[rev-vdW-DF2] CH₃I* on Si-terminated Mo₅Si₃(110): shortest bond from adsorbate I to surface Mo = 2.79 Å, C-H bond length within the adsorbate = 1.09 Å, C-I bond length within the adsorbate = 2.21 Å